DFT results

r2SCAN+rVV10 gives the reaction TiCl4 → TiCl3* + Cl* (dissociative adsorption) on clean GaAs(110) (1.35 nm² surface cell) a ZPE shift of the forward reaction barrier, from the adsorbed state of 0.00 eV, a ZPE correction to the transition state energy, referenced to the separated reactants of 0.01 eV, a change in the pre-reaction adsorption energy on including ZPE of 0.01 eV and a zero-point vibrational contribution to the energy of reaction, with the separated reactants as the zero of energy and the product as the final state of 0.01 eV.
r2SCAN+rVV10 gives the reaction O-H* + O-VO(OiPr)2* → (O)2VO(OiPr)* + iPrOH (later ligand exchange; following O-H* + VO(OiPr)3 → O-VO(OiPr)2* + iPrOH; the grafted V is bonded to one O of the surface) on amorphous SiO2 with 4.1 OH/nm² (1.45 nm² surface cell) (remark: one patch of a glass that a learned potential made) a ΔE_ZPE of activation of -0.15 eV and a zero-point correction to ΔE_rxn, to the separated products of 0.00 eV.
r2SCAN+rVV10 predicts that the reaction Ga(C2H5)3(g) → Ga(C2H5)2* + C2H5* (dissociative adsorption; Ga(C2H5)2 goes to the Si rest atom and C2H5 to the Si adatom) at an adatom and the nearest rest atom (bare Si and bare Si) on clean adatom-covered Si(111)-(2×2) surface (1.54 nm² surface cell) has a ZPE shift of the forward reaction barrier, from the adsorbed state of -0.01 eV, a ZPE correction to the transition state energy, referenced to the separated reactants of -0.02 eV, a change in the pre-reaction adsorption energy on including ZPE of -0.01 eV and a zero-point vibrational contribution to the energy of reaction, with the separated reactants as the zero of energy and the product as the final state of 0.05 eV.
r2SCAN+rVV10 predicts that the reaction MgCp2 → Mg(C5H5)* + C5H5* (dissociative adsorption) on bare Ge(100), with buckled dimers (p(2×2)) (1.28 nm² cell) has a zero-point contribution to the activation energy from an intermediate of -0.04 eV, a ZPE correction to the transition state energy, referenced to the separated reactants of -0.03 eV, a change in the pre-reaction adsorption energy on including ZPE of 0.02 eV and a zero-point vibrational contribution to the energy of reaction, with the separated reactants as the zero of energy and the product as the final state of -0.02 eV.
r2SCAN+rVV10 predicts that the etch step (*N)2SiF2 + HF(g) → (*N)SiF3 + *NH (HF breaking the Si-N back bond, with a neighbouring group of the surface as the proton's relay; once the site has reacted with 1 HF) on a-Si3N4 with 4.3 NH2/nm² and 4.3 NH/nm² (central Si with r(Si–F) = 1.59, 1.61 Å and r(Si–N) = 1.73, 1.75 Å before reaction, scissile bond 1.73 Å, A_cell = 1.16 nm²) (remark: a proton is already shared or passed in the adsorbed state; one patch of a glass that a learned potential made; one site of one small amorphous model; the surface is metastable, as it has a lower form) has a zero-point energy term ΔZPE in the reaction barrier from the adsorbed state of -0.04 eV and a ZPE(adsorbed reactant state) − ZPE(separated reactants) of 0.07 eV.